First-principles data

PdCoO2(0001) on a LaCu2(0001) substrate was studied in r2SCAN+rVV10, where its work of separation equals 5.07 J/m², its shortest distance across equals 2.22 Å and its contact potential equals 5.13 eV. orthorhombic calcium stannate (010) on a holmium nitride (100) substrate was studied in r2SCAN+rVV10, where its work of separation equals 1.41 J/m², its shortest distance across equals 2.29 Å and its interface dipole equals 1.37 eV. P63/mmc TaS2(0001) on R3m InGaZnO4(11-20) was studied in r2SCAN+rVV10, where its shortest distance across equals 2.80 Å and its interface dipole equals -0.02 eV. Within r2SCAN+rVV10 with HSE06 band edges, chromium aluminum carbide (0001) on top of Ba4Ta2O9(0001) (remark: this method failed a lab check: a barrier's change between two metals on one substrate) is found to have an electron barrier of 4.77 eV and a hole barrier of 0.83 eV. Within r²SCAN, niobium diboride on α-Ga2O3(0001) is found to have an interface energy of 0.55 J/m². pentatitanium trisilicide (10-10) on top of monoclinic HZO(001) [ferroelectric hafnia (100)] was studied in r2SCAN+rVV10 with HSE06 band edges (remark: this method failed a lab check: a barrier's change between two metals on one substrate), where its electron barrier equals 1.15 eV and its hole barrier equals 4.57 eV. Within r2SCAN+rVV10, cubic zinc sulfide (111)A on a calcium chromate (100) substrate is found to have a work of separation of 0.61 J/m², a shortest distance across of 2.04 Å and an interface dipole of -0.32 eV. platinum digermanide on germanium(110) was studied in r²SCAN, where its interface energy equals 0.56 J/m².